1. ZrB2 in P6/mmm, Hf on Zr's site: RPBE on r2SCAN geometries (remark: not checked against measurements; may not be converged with the cell's size) solution energy (against bulk Hf and bulk Zr) 0.05 eV
2. Pd₂Si in P6̄2m, Mo on the Si site, most favorable crystallographically distinct site, rich conditions limited only by the pure elements or spontaneous vacancies, no other intermetallics or compounds included: r²SCAN (remark: not checked against measurements) solution energy (Pd-rich, Mo from bulk Mo) 1.42 eV, solution energy (Si-rich, Mo from bulk Mo) 3.50 eV